First-principles data

cubic Ti3Sb (Pm-3m, No. 221) by r2SCAN => density of states within about 0.2 eV of the Fermi level 1.292 states/eV per atom, mean Fermi velocity 2.466 10⁵ m/s